AlZr3 in Pm-3m, cubic, aluminum-on-zirconium antisite defect (Al_Zr) | r²SCAN + dilute-defect thermodynamics (remark: not checked against measurements) | effective formation energy at low temperature (stoichiometric crystal) 0.86 eV
c-CCHCHCHCHCH/Ir(211) | r²SCAN+rVV10//rev-vdW-DF2 (remark: the same calculation in rev-vdW-DF2 missed its lab check) | formation energy (against CH4(g) and H2(g)) 4.96 eV
dissociative (e,2e) reaction of gas-phase GeF4(OH2) leading to neutral GeF3(OH2) and the F⁺ ion | r²SCAN-D4//ωB97X-D3(BJ) (remark: not checked against measurements) | thermochemical threshold energy at 0 K 22.63 eV
dissociation of an isolated GeF2 molecule into GeF and F⁻ upon capture of a free electron | B2GP-PLYP-D3(BJ)//ωB97X-D3(BJ) (remark: not checked against measurements) | thermochemical threshold energy at 0 K 2.27 eV
InGaZnO4 in P2/m, Sn on In's site next to a vacancy of In, with its cations ordered, in its lowest form at each charge | DD-r²SCAN (remark: not checked against measurements) | relaxation volume (charge -1, Fermi level at the valence band top) -0.6 Å³ | relaxation volume (charge -1, Fermi level at the conduction band bottom) -4.3 Å³
amorphous Si3N4 with 4.3×10¹⁴ cm⁻² NH2 and 4.3×10¹⁴ cm⁻² NH, reaction [C2H3O2]* + Mo(NMe2)4 → NMe2* + [C2H3O2]Mo(NMe2)3 (Mo(NMe2)4 = tetrakis(dimethylamido)molybdenum) at a full inhibitor layer of acetic acid (bound by AcOH + NH2* → C2H3O2* + NH3; 4.3 per nm²), 1.16 nm² surface unit cell, gas-phase pressure of 10 Pa | transition-state theory on r²SCAN+rVV10 (remark: not checked against measurements; its edge-sharing tetrahedra may be unusually reactive; one patch of a glass that a learned potential made; the slab has a lower form; with estimated vibrations) | log10 of the prefactor of the reaction from the adsorbed state in s⁻¹ (250 °C) 12.0 | log10 of the rate constant of the reaction from the adsorbed state in s⁻¹ (250 °C) -10.7
pair of (001) TiN electrodes separated by amorphous HfO2 and amorphous SiO2 (stack enriched in O by 1.7 atoms/nm²), added C atom (bonded to 1 Ti at 1.87 Å and 2 Hf at 2.00 to 2.08 Å; 2.1 Å into the amorphous HfO2 from the electrode's outer plane) at C on O's site (2.1 Å into the amorphous HfO2 from the electrode's outer plane) in a stack | r²SCAN (remark: one small model of the interface; includes a wider rearrangement of the stack) | Bader charge of C (ground state) -1.63 e | gain of electrons on the atom with a core hole (in the bands within about 1 eV of the Fermi level) -0.02
surface step CH3C(CH)N* + O* → CH3C(C)N* + OH* on the (321) face of molybdenum | harmonic transition-state theory on RPBE//rev-vdW-DF2 | log10 of the forward rate constant in s⁻¹ (200 °C, per site at unit coverages) -0.5 | log10 of the forward rate constant in s⁻¹ (300 °C, per site at unit coverages) 1.8 | log10 of the forward rate constant in s⁻¹ (400 °C, per site at unit coverages) 3.4 | log10 of the backward rate constant in s⁻¹ (300 °C, per site at unit coverages) 4.1
supported cluster of 5 gold atoms on bare β-Mo2N(001), most stable horizontal arrangement | GGA-PBEsol | shortest Au-Au distance within the cluster 2.81 Å | shortest distance to a surface N atom 2.58 Å | net Bader charge on the cluster -2.18 e | net Hirshfeld spin moment on the cluster 0.0 μB | adhesion energy against the free cluster frozen in this shape (positive if bound) 13.25 eV
[Ru(H2O)6]³⁺(aq) + SO4²⁻(aq) ⇌ [Ru(SO4)(H2O)5]⁺(aq) + H2O, ligand, in any protonation state: sulfate | ωB97M-V/SMD//B3LYP-D4 with 12 explicit outer waters (remark: this method missed its lab check; the method's mean absolute error on like measurements is 1.8 log units; a structure keeps a stray imaginary mode) | log10 of the binding constant at 25 °C 4.1 | standard Gibbs energy of reaction at 25 °C -23.5 kJ/mol
reaction in which H2O2 in water oxidizes the silicon–germanium bond of the SiGe model cluster SiH(GeH3)(OH)-GeH3, multistep oxidation in 1 M etchant with 3 extra explicit solvent waters | ωB97M-V/C-PCM//B3LYP-D4 (remark: this method missed its lab check) | Gibbs energy of the reactant complex relative to the separated reactants (25 °C) 31.2 kJ/mol | Gibbs energy of the first intermediate relative to the separated reactants (adduct, 25 °C) 80.0 kJ/mol | Gibbs energy of the second intermediate relative to the separated reactants (adduct, 25 °C) 43.8 kJ/mol | Gibbs energy of the third transition state relative to the separated reactants (Ge-O forms, Si-Ge breaks, O-O breaks and H transfer, 25 °C) 88.1 kJ/mol | Gibbs energy of the product complex relative to the separated reactants (25 °C) -430.5 kJ/mol
SiMe3Cl adsorbed on bare Ge(100), with buckled dimers (p(2×2)), molecular adsorption, coverage 0.78 nm⁻² | r²SCAN+rVV10 | net Bader charge on the adsorbate 0.02 e | vacuum level shift on adsorption -0.70 eV
1T-HfSe2 monolayer, free-standing, with one top-side Se point vacancy and one Y atom | RPBE on r²SCAN+rVV10 geometries (remark: the same calculation in r2SCAN+rVV10 missed its lab check; may not be converged) | energy relative to the free atom (at the transition state for passing through) -1.68 eV | energy relative to an adatom on the pristine sheet (at the transition state for passing through) 2.06 eV
Si(110):H (1 H per top Si), etch step H2O2(g) → H2O (near the surface, with no covalent bond to it) + O (on the site's own Si and its neighbour Si), with the surface's Si-Si parted (the first reaction of H2O2 near the Si-Si back bond of (*Si)(*SiH)2Si(OH)), 1.25 nm² supercell | r²SCAN+rVV10 | O-O distance at the transition state (a bond that the reaction breaks) 1.70 Å | lower bound on the transition state's imaginary frequency 343 cm-1
W in Im-3m, dissolved Si | RPBE on r²SCAN geometries (remark: the same calculation in r2SCAN missed its lab check on differences between solutes) | equilibrium activation energy of diffusion by vacancies, from its most stable site 4.69 eV
hydroxylated monoclinic HfO2(-111), with 2.3 terminal OH and 2.3 bridging OH per nm², C atom (in C2H7N, which has no bond to the surface; bonded to 3 H and N; one of 2 alike) of reacted Zr(NMe2)4 (split into C6H18N3Zr (on Hf and O) and C2H7N (with H from the slab, with no bond to the surface)), coverage 0.76 per nm² | r²SCAN+rVV10 (remark: other products may be lower) | shortest bond length C-H 1.09 Å | longest bond length C-H 1.10 Å | bond length C-N 1.45 Å | height above the adsorbate-free surface's top heavy atom 2.3 Å
hydroxylated monoclinic ZrO2(-111) with 4.5 bridging OH nm⁻², reaction [C4H9S]* + HfCl4 → Cl* + [C4H9S]HfCl3 at a full inhibitor layer of butanethiol (bound by BuSH + OH* → C4H9S* + H2O; 3.0 per nm²), less one molecule per cell,, 1.33 nm² surface unit cell, gas-phase pressure of 10 Pa | transition-state theory on HSE06-D3(BJ)//r²SCAN+rVV10 (remark: not checked against measurements; from a constrained structure, not a true saddle; the products lie above the transition state; the top may be a constrained point on the way into the layer; with estimated vibrations) | log10 of the rate constant of the reaction from the adsorbed state in s⁻¹ (250 °C) -3.6
the reaction SiCl2SiCl3* → SiCl3* + SiCl2* on Si-terminated ZrSi2(021) (axes c < a < b) | r²SCAN+rVV10//rev-vdW-DF2 (remark: the same calculation in rev-vdW-DF2 missed its lab check) | activation barrier from the adsorbed reactant 0.96 eV
polar orthorhombic (Pca21) HfO2 with Sc on 6.25% of the cation sites and compensating vacancies on 1.56% of the O sites, film orientation (111), 0% biaxial strain, Hf30Sc2O63 simulation cell, one quasi-random structure | LDA (remark: not checked against measurements) | calculated band gap (counting any defect levels) 3.46 eV
amorphous Ga2O3 (a-Ga2O3), Ga atom (neighbours O at 1.85, 1.86, 1.87 and 1.96 Å; nearest metal Ga at 3.03 Å; 2.27 Å from the defect) at an O vacancy (charge +1; the missing O was bonded to 3 Ga; nearest metals Ga at 1.7 Å, Ga at 2.3 Å, Ga at 3.1 Å, Ga at 3.3 Å and Ga at 3.6 Å) | HSE06 on r²SCAN geometries (remark: not checked against measurements; a learned potential made the glass; this method's Ga and In couplings were 30 to 70% too small in two measured radicals; the isotropic part lacks core polarization; this form is never the stable one in HSE06) | isotropic ⁶⁹Ga hyperfine coupling -12.1 MHz | principal ⁶⁹Ga hyperfine value (smallest in size) -1.1 MHz | principal ⁶⁹Ga hyperfine value (middle in size) -16.6 MHz | principal ⁶⁹Ga hyperfine value (largest in size) -18.7 MHz
elementary step cyclo[C(CH2)CHCHCHCH]* + O* -> cyclo[C(CH2)CCHCHCH]* + OH* on the Pt(111) surface | harmonic transition-state theory on r²SCAN+rVV10//rev-vdW-DF2 (remark: the same calculation in rev-vdW-DF2 missed its lab check on barriers) | log10 of the forward rate constant in s⁻¹ (200 °C, per site at unit coverages) -3.3 | log10 of the forward rate constant in s⁻¹ (300 °C, per site at unit coverages) -0.4 | log10 of the forward rate constant in s⁻¹ (400 °C, per site at unit coverages) 1.6 | log10 of the backward rate constant in s⁻¹ (300 °C, per site at unit coverages) 7.1
surface decomposition of NbCl4* to NbCl3* + Cl* on the Si termination of NbSi2(10-12) | harmonic transition-state theory on RPBE//rev-vdW-DF2 (remark: the surface itself rearranges; the saddle is mainly another motion than the bond's breaking) | log10 of the backward rate constant in s⁻¹ (300 °C, per site at unit coverages) 5.6
amorphous In-Ga-O with In:Ga = 1:1, metal with a share of the trapped electrons at an O vacancy holding one H (charge -1; with two electrons trapped on metals) | r²SCAN (remark: such values missed their lab check; a learned potential made the glass; some sites may ionize in a larger cell; most sites are probably less stable than at charge +1) | size of the quadrupole coupling C_Q of ⁷¹Ga (mean over 4 sites where that is Ga) 27.3 MHz | size of the quadrupole coupling C_Q of ⁷¹Ga (lowest of 4 sites where that is Ga) 12.2 MHz | size of the quadrupole coupling C_Q of ⁷¹Ga (highest of 4 sites where that is Ga) 52.8 MHz | scatter (1σ) of the size of the quadrupole coupling C_Q of ⁷¹Ga (over 4 sites where that is Ga) 18.0 MHz
a-InGaZnO (In:Ga:Zn = 3:1:2), O atom (neighbours Ga at 1.81 Å (which has 4 O), Zn at 1.90 Å (5 O), In at 2.23 Å (6 O); 3.4 Å from the defect) at an O vacancy (charge 0; the missing O was bonded to 2 In and 1 Ga; nearest metals In at 1.7 Å, In at 2.3 Å, Ga at 2.4 Å, Ga at 3.1 Å and Zn at 3.5 Å), broadening width 1 eV, energies corrected to reproduce the experimental peak in ZnO | r²SCAN with half a core hole (remark: not checked against measurements; a learned potential made the glass; it may ionize in a larger cell) | peak cross-section of the O K-edge absorption (1st of 3 peaks) 0.84 Mb | peak cross-section of the O K-edge absorption (2nd of 3 peaks) 1.05 Mb | peak cross-section of the O K-edge absorption (3rd of 3 peaks) 0.53 Mb